Simulation summary

## reaction 2 Ru(acac)3(g) + 12 SiH2Cl2(g) → Ru2Si3(s) + 9 SiCl2(g) + 9 C2H2(g) + 12 CO(g) + 21 H2(g) + 6 HCl(g), acac: acetylacetonate
rev-vdW-DF2 results
remark: this method missed its lab check, putting depositions too far uphill
E_elec(products) − E_elec(reactants): 53.12 eV
reaction Gibbs energy at 200 °C with all gaseous species at partial pressures of 1 bar: 18.58 eV
reaction Gibbs energy at 300 °C with all gaseous species at partial pressures of 1 bar: 12.45 eV
reaction Gibbs energy at 400 °C with all gaseous species at partial pressures of 1 bar: 6.30 eV

## alpha-quartz silicon(IV) oxide, Naᵢ–C_{Si}, charge +1, C1 symmetry, local vibrational mode: the highest of 5, in a phonon gap
r2SCAN results
fractional contribution to the mode kinetic energy from an O atom in the neighbourhood of the defect: 0.30
fractional contribution of the defect's carbon atom to the kinetic energy of the mode: 0.18
modal KE fraction (O neighbour, 1.42 Å from defect C): 0.09
modal KE fraction (O neighbour, 1.37 Å from defect C): 0.03

## the reaction H2O* + Cl* → HCl* + OH* on Al/Sc-terminated Al3Sc(111)
r2SCAN+rVV10//rev-vdW-DF2 results
remark: the same calculation in rev-vdW-DF2 missed its lab check
E_act vs. separately adsorbed reactants: 0.91 eV

## MoOBr₃–MoSi₂(110) adsorption system (tetragonal substrate, molybdenum/silicon surface termination)
r2SCAN+rVV10//rev-vdW-DF2 results
remark: the same calculation in rev-vdW-DF2 missed its lab check on binding energies
free energy of adsorption with harmonic vibrational contributions at 200 °C and 10 Pa: -3.48 eV
free energy of adsorption with harmonic vibrational contributions at 300 °C and 10 Pa: -3.17 eV
free energy of adsorption with harmonic vibrational contributions at 400 °C and 10 Pa: -2.86 eV